DFT results

Formula, Symmetry, Method, Remark, Magnetization M [Bohr magnetons per atom]
rock-salt SrTe, Fm-3m, DFT-r2SCAN, -, 0.0
Mg2NiZn3, R-3m, DFT-r2SCAN, -, 0.0
InAsS3, Cmc21, HSE06+D3, -, 0.0
Pm4HgS2, R-3m, r2SCAN+rVV10, 4f moments left out; the magnetic order is undecided, 0.1
orthorhombic Cr3C2, -, DFT-r2SCAN, -, 0.0
Hg2SeS, P3221, DFT-r2SCAN, -, 0.0
Y3Mg2Zn9, Immm, r2SCAN+rVV10, -, 0.0
PdPtSi2, P21/m, DFT-r2SCAN, -, 0.0
Li2NiSn2, I41/amd, DFT-r2SCAN, -, 0.0
K4OsO5, C2, DFT-r2SCAN, -, 0.0
KBaBAs2O8, Cc, DFT-r2SCAN, -, 0.0
Ba4Zn3Ga5, P-6m2, DFT-r2SCAN, the magnetic order is undecided, 0.0
Rb2CrO3, C2/c, r2SCAN+U, the magnetic order is undecided, 0.3
PdAu7, Fm-3m, DFT-r2SCAN, -, 0.0
ZrMo7, Im-3m, DFT-r2SCAN, -, 0.0
SrYCuTe3, Cmcm, r2SCAN+rVV10, -, 0.0
Sr4RhO6, R-3c, DFT-r2SCAN, the magnetic order is undecided, 0.1
Sn5Se7, P21/m, DFT-r2SCAN, -, 0.0
L21 ScPd2Al, -, DFT-r2SCAN, -, 0.0
LaIr2Zn2, P4/mmm, DFT-r2SCAN, -, 0.0
tetradymite-type Sb2Te2Se, -, HSE06+D3, -, 0.0
Ag3AsSe4, Pmn21, DFT-r2SCAN, -, 0.0
KZrSnF7, Pnma, PBE0, -, 0.0
Ca2MnWO6, P21/c, r2SCAN+U, -, 0.0